{"compound": "Cu3InAlBi3", "space_group": "P1", "method": "r2SCAN+rVV10", "net magnetic moment μ [μB/atom]": 0.00}